Simulation summary

interstitial H near the interface of amorphous HfO2 on monolayer WSe2, 0.3 Å into the monolayer WSe2 from interface 1, bonded to 1 O at charge +1, bonded to 1 Hf at charge -1
functional: TASK
remark: one site in one model; one charge is only metastable; the same calculation in HSE06 missed its lab check
transition level above valence band of monolayer WSe2 (+1/0): 3.18 eV
transition level above valence band of monolayer WSe2 (+1/-1): 1.60 eV